{"compound": "amorphous InGaZnO_x (In/Ga/Zn molar ratio 4/1/1)", "system": "O atom (neighbours Ga at 1.83 Å (which has 4 O), In at 2.15 Å (4 O), In at 2.15 Å (5 O); 2.47 Å from the defect) at interstitial H (charge -1; as H on metal; nearest metals In at 1.9 Å, In at 2.0 Å, In at 2.7 Å, In at 2.9 Å and In at 3.5 Å)", "method": "r2SCAN", "remark": "not checked against measurements; a learned potential made the glass; usually not the lowest form at this charge; without the cell's charged background, about 0.2 eV higher per unit of positive charge; with the core hole its sign may differ", "initial-state O 1s binding energy relative to the average for oxygen in the defect-free film [eV]": -0.15, "O 1s binding energy shift in the initial-state approximation, relative to the same atom without the defect [eV]": -0.50}
{"compound": "a-InGaO (In:Ga = 1:2)", "system": "O atom (neighbours Ga at 1.84 Å (which has 4 O), Ga at 1.90 Å (4 O), Ga at 1.93 Å (4 O); 3.87 Å from the defect) at an O vacancy (charge +2; the missing O was bonded to 2 In and 1 Ga; nearest metals Ga at 2.2 Å, In at 2.5 Å, Ga at 2.5 Å, In at 2.9 Å and In at 3.5 Å)", "method": "r2SCAN", "remark": "not checked against measurements; a learned potential made the glass; without the cell's charged background, about 0.2 eV higher per unit of positive charge; with the core hole its sign may differ", "initial-state O 1s binding energy relative to the average for oxygen in the defect-free film [eV]": 0.41, "O 1s binding energy shift in the initial-state approximation, relative to the same atom without the defect [eV]": 0.69}
{"compound": "amorphous In-Ga oxide (In:Ga = 1:1)", "system": "O atom (bonded to 2 In and 1 Ga; 3.84 Å from the defect) at an O vacancy holding two H (charge +2; as one H on metal and a hydroxyl; the missing O was bonded to 2 In and 2 Ga; nearest metals Ga at 2.0 Å, In at 2.3 Å, Ga at 2.3 Å, In at 3.0 Å and In at 3.3 Å)", "method": "r2SCAN", "remark": "not checked against measurements; a learned potential made the glass; without the cell's charged background, about 0.2 eV higher per unit of positive charge; with the core hole its sign may differ", "initial-state O 1s binding energy relative to the average for oxygen in the defect-free film [eV]": -0.50, "O 1s binding energy shift in the initial-state approximation, relative to the same atom without the defect [eV]": 0.06}
{"compound": "a-GaZnO (Ga:Zn = 1:1)", "system": "O atom (bonded to 2 Ga and 2 Zn; 3.55 Å from the defect) at interstitial H (charge -1; as a hydroxyl; nearest metals Zn at 2.6 Å, Ga at 2.6 Å, Zn at 2.7 Å, Zn at 2.8 Å and Ga at 2.9 Å)", "method": "r2SCAN", "remark": "not checked against measurements; a learned potential made the glass; metals trap two of the electrons; without the cell's charged background, about 0.2 eV higher per unit of positive charge; with the core hole its sign may differ", "initial-state O 1s binding energy relative to the average for oxygen in the defect-free film [eV]": -0.60, "O 1s binding energy shift in the initial-state approximation, relative to the same atom without the defect [eV]": -0.60}